Computed values

Q: What does r2SCAN+rVV10 give for the reaction HfCl4 → HfCl3* + Cl* at a full inhibitor layer of 3-hexyne (bound by hexyne → C6H9* + ½ H2; 3.2 per nm²), less one molecule per cell, on Ru(0001) (clean surface) (1.57 nm² cell) (remark: not checked against measurements)?
A: The ΔE, separated reactants → adsorbed products is -1.47 eV.

Task: estimate the r2SCAN+rVV10 result for TiO₂:Ga,P (rutile, 1 Ga_Ti + 1 P_Ti in 8 f.u.) (lowest arrangement found, stress-free, space group Cm) (remark: not checked against measurements; functionals give different space groups).
Answer: maximum O displacement from the ideal position 0.26 Å

Task: estimate the hybrid DFT (HSE06) result for an Y(Al) center in sapphire (Al₂O₃) (charge +1, spin 1/2, about C1 symmetry, nucleus: O with 4 Al at 1.87 to 2.01 Å, 2.49 Å from the atom with the most spin) (remark: the sign means little, as η is near 1).
Answer: electric quadrupole interaction constant eQV_zz/h of O-17 1.17 MHz and EFG asymmetry (Vxx − Vyy)/Vzz 0.92

Q: What does r2SCAN ΔSCF on r2SCAN+rVV10 geometries give for a C atom (in C2H6AlO3; bonded to 2 H, O and Al) of the adsorbed product of the step O-AlMe2* + O3 → O-AlMe(CH2-OOOH)* (earlier: AlMe3 monomer binds at O-H and loses Me as CH4) on α-cristobalite SiO₂(101) with 4.9 Q³ silanols/nm² (coverage 0.61 per nm²) (remark: its lab check passed, but had no case like this; the product may have lower forms)?
A: The C 1s core-level binding energy (CLBE, from the surface's pre-adsorption vacuum level, aligned to one measured peak) is 290.69 eV.

Q: What does rev-vdW-DF2//r2SCAN+rVV10 give for the etch step *Hf + *OH + HF(g) + H2O(g) → *Hf-F + H2O(g) + H2O(g) (HF turning OH into H2O, with H2O as the proton's relay) on aminated (001) monoclinic HfO₂ covered by 3.8 bridging NH₂ and 3.8 bridging OH per square nanometre (1.06 nm² cell) (remark: not checked against measurements; the surface is metastable, as it has a lower form)?
A: The pre-reaction coadsorption energy of both molecules, negative when bound is -1.03 eV.

Q: What does r2SCAN+rVV10 give for HfCl4 adsorbed on a full inhibitor layer of p-toluidine (bound by toluidine → C7H8N* + ½ H2; 2.0 per nm²), less one molecule per cell, on W(110) (clean surface) (1.48 nm² cell)?
A: The shortest Hf–W distance between the molecule and the surface (Hf in the molecule, W in the surface) is 2.82 Å, the vertical distance of the precursor's Hf above the undisturbed layer's highest heavy atom is 0.0 Å and the net charge of the adsorbed molecule by Bader charge analysis is -1.05 e.

Task: estimate the a collision-limit estimate on ωB97M-V//PBE0-D3(BJ) with Lindemann falloff result for the gas-phase reaction Al(CH3CH(CH2)CH3)2Cl → Al(CH3CH(CH2)CH3)(CH3CHCH2)Cl + CH3 (remark: not checked against measurements).
Answer: log10 of the upper limit to the rate constant in s⁻¹ at 300 °C in 100 Pa of N₂ -10.5

Task: estimate the PBEsol ΔSCF on r2SCAN+rVV10 geometries result for a surface Ir atom (bonded to 9 Ir, and to Cl and Mo of the adsorbate; 0.1 Å above the adsorbate-free surface's top heavy atom) beside reacted MoOCl4 (split into Cl3MoO (on Ir) and Cl (on Ir)) on bare Ir(111) (coverage 0.98 per nm²) (remark: its lab check passed, but had no case like this; other products may be lower).
Answer: Fermi-referenced Ir 4f7/2 XPS binding energy calibrated to a single measured peak 60.56 eV and Ir 4f7/2 core-level shift with respect to the substrate line -0.25 eV

Task: estimate the DFT (PBEsol) result for vacancy-mediated P diffusion on the Si sublattice in 4H-SiC (space group P6₃mc) (path: the lowest for long-range travel within one plane, charge -2) (remark: a rival form or path lies close; the supercell may bias an open shell's anisotropy; not checked against measurements).
Answer: lowest principal value of the elastic dipole difference, saddle point minus orientation-averaged ground state (positive = expansive) -13.0 eV, ΔP2 (ΔP1 ≤ ΔP2 ≤ ΔP3), principal values of the saddle-point elastic dipole minus the orientation-averaged ground-state dipole, positive = expansive -1.8 eV and highest principal value of the activation elastic dipole tensor (saddle point minus orientation-averaged ground state, positive for expansion) 9.1 eV

Task: estimate the PBE0-D3(BJ)//ωB97X-D3(BJ) result for gaseous HfHCl (name: chlorohydridohafnium) (remark: not checked against measurements).
Answer: IP_vert 7.60 eV, adiabatic ionization potential 7.13 eV, vertical electron affinity EA_v 0.79 eV, adiabatic electron affinity EA_ad 0.92 eV and negative-ion vertical detachment energy 1.15 eV

Task: estimate the ωB97X-D3(BJ) result for gaseous Si(allyl)(OMe)3 (name: (allyl)trimethoxysilane).
Answer: Hirshfeld charge on Si 0.51 e, allyl ligand charge (Hirshfeld) -0.07 e and Hirshfeld partial charge of each methoxide ligand -0.15 e

Q: What does HSE06 ΔSCF on r2SCAN+rVV10 geometries give for an S atom (in F3S; bonded to 3 F, and to Si of the surface) of reacted SF6 (split into F3S (on Si) and 3 × F (on Si)) on pristine p(2×2)-reconstructed Si(100) with buckled dimers (coverage 0.85 per nm²) (remark: not checked against measurements; other products may be lower; less sure, as electrons probably drifted into a level that the hole pulls down)?
A: The ΔEB(S 2p3/2) relative to S bound to 6 F in SF₆(g) is -8.62 eV.